First-principles data

rev-vdW-DF2 run on SiF₃CH₃* → SiF₂CH₃* + F* on the Si-terminated NiSi₂(111) surface (remark: not checked against measurements) finished: ΔE_rxn (species adsorbed separately) = -0.40 eV
optB88-vdW//PBE0-D3(BJ) run on gas-phase reaction Hacac → CH3CCC(CH3)O + H2O, Hacac: acetylacetone (enol) (remark: not checked against measurements) finished: molar reaction enthalpy at 298 K = 192.4 kJ/mol
r2SCAN+rVV10 run on SiH3(NMe2) adsorbed on hydroxylated wurtzite ZnO(0001), with 5.6 bridging OH per nm², coverage 0.92 × 10¹⁴ cm⁻², molecular state (remark: the slab has an unscreened polarization field; a bond of the surface opens) finished: energy cost of deforming the surface to its adsorbed geometry = 1.74 eV, ΔE_def of the adsorbate = 2.27 eV, interaction energy of adsorbate and substrate frozen in their adsorbed geometries = -5.85 eV, dispersion component of the adsorption energy from the nonlocal correlation functional = -0.47 eV
r2SCAN+rVV10 with HSE06 band edges run on AlSb, interstitial Cr atom (remark: a lower state may be missing; the guest may have taken a host atom's site; a further charge may be stable) finished: minimum stable charge q_min = -1 e
r2SCAN with a full core hole run on a-InGaZnO (In:Ga:Zn = 3:1:1), mean spectrum of 8 random O atoms, non-defective cell, melt-quench realization 1, spectrum broadened by 1 eV, photon energies calibrated using the experimental ZnO peak (remark: not checked against measurements; a learned potential made the glass) finished: maximum cross-section σ_max of the 1st of 2 O K-edge absorption peaks = 0.91 Mb, maximum cross-section σ_max of O K-edge absorption peak 2 of 2 = 0.35 Mb
optB88-vdW//r2SCAN+rVV10 run on bare Cu(111), reaction [C2H5S]* + HfCl4 → Cl* + [C2H5S]HfCl3 at a full inhibitor layer of ethanethiol (bound by EtSH → C2H5S* + ½ H2; 6.1 per nm²), 1.48 nm² cell (remark: not checked against measurements) finished: energy of the adsorbed products relative to the separated reactants = 0.73 eV
DFT (r2SCAN) run on amorphous ternary oxide containing indium and gallium in a mole ratio of 1 to 1, O atom (neighbours Ga at 1.84 Å (which has 4 O), Ga at 1.88 Å (4 O), In at 2.08 Å (5 O); 3.06 Å from the defect) at interstitial H (charge -1; as H on metal; nearest metals In at 1.7 Å, In at 2.0 Å, Ga at 3.2 Å, Ga at 3.5 Å and In at 3.5 Å) (remark: not checked against measurements; a learned potential made the glass; usually not the lowest form at this charge; includes a lasting rearrangement of the glass; without the cell's charged background, about 0.2 eV higher per unit of positive charge; with the core hole its sign may differ) finished: O 1s BE shift (initial state only) vs. mean O BE of the defect-free film = 0.39 eV, O 1s BE shift (initial state only, same atom, defective minus pristine) = 0.34 eV
r2SCAN+rVV10//rev-vdW-DF2 run on solid Hf(C5H4Me)2Cl2, molecular crystal, space group Pnma, 4 formula units per primitive cell (remark: the same calculation in rev-vdW-DF2 missed its lab check on differences between like compounds; melting and decomposition are ignored) finished: base-10 logarithm of the vapor pressure in Pa at 25 °C = -4.9, base-10 logarithm of the vapor pressure in Pa at 100 °C = -0.6, base-10 logarithm of the vapor pressure in Pa at 150 °C = 1.4, base-10 logarithm of the vapor pressure in Pa at 200 °C = 2.9, temperature for a sublimation pressure of 1 Torr = 446 K
r2SCAN+rVV10 run on H-containing amorphous SiOCN (11 at.% H, simulated as Si₄₀O₄₀N₁₈C₁₀H₁₄), one triplet O2 molecule, guest in the most stable position of one cell, its centre 3.26 Å from the nearest atom of the empty glass, nearest guest–host pair O–H at 2.99 Å (remark: not checked against measurements; the glass is a bond-switching model; the search can miss sites where the gas takes an electron or reacts) finished: gas insertion energy E_ins (w.r.t. the free gas, negative for binding) = -0.33 eV, solution-energy zero-point correction ΔE_ZPE = 0.02 eV
PBE0-D3(BJ)//ωB97X-D3(BJ) run on gas-phase dissociative ionization e⁻ + RuMe(CO) → Ru(CO)⁺ + CH3 + 2 e⁻ (remark: not checked against measurements) finished: minimum energy thermochemically required for the reaction at 0 K = 9.87 eV
a collision-limit estimate on ωB97M(2)//PBE0-D3(BJ) run on gas-phase reaction SiH3(vinyl) → SiH3 + vinyl (remark: not checked against measurements) finished: upper-limit estimate of log10(k_∞ / s⁻¹) at T = 200 °C = -26.3, upper-limit estimate of log10(k_∞ / s⁻¹) at T = 300 °C = -18.5, upper-limit estimate of log10(k_∞ / s⁻¹) at T = 400 °C = -13.0
ωB97X-D3(BJ) run on gaseous WCl4Br⁻, triplet, anion of: bromotetrachlorotungsten finished: largest chlorine–tungsten–chlorine bond angle = 120 °
r2SCAN with HSE06 band edges run on rhombohedral ZnInGaO₄ (R3m), Zr-for-Zn substitution (remark: a further charge may be stable) finished: most positive thermodynamically stable charge state = 2 e, minimum stable charge q_min = 0.00 e
DFT (r2SCAN) run on an N dangling bond (backed by three Ga) with O in place of the N near the interface of SiO2 on the polar faces of Al0.25Ga0.75N, 1.1 Å into the Al0.25Ga0.75N from interface 2, the N face, (000-1), of Al0.25Ga0.75N against SiO2 (remark: one site in one model; shallow levels aren't counted) finished: stable charge state q for E_F anywhere in the Al₀.₂₅Ga₀.₇₅N band gap = 0.00 e
DFT (r2SCAN) run on C diffusion along the Σ5 (310)[001] symmetric tilt grain boundary in bcc Nb (remark: this method missed its lab check) finished: excess energy of C on a substitutional site over the most favorable C configuration there = 1.90 eV, ΔE(C_i) relative to the most stable C state there = 0.00 eV
r2SCAN + a Boltzmann size-effect model run on tetragonal Al₄Ca (I4/mmm), monocrystalline with (101) top facet, current flow in the plane of that facet and normal to [010], zero surface specularity (remark: not checked against measurements; its bulk resistivity comes from a calculation that missed its lab check) finished: ρ(295 K) of a square wire, w = h = 5 nm = 132 μΩ·cm, ρ(295 K) of a square wire, w = h = 10 nm = 87.5 μΩ·cm, ρ(295 K) of a square wire, w = h = 20 nm = 64.9 μΩ·cm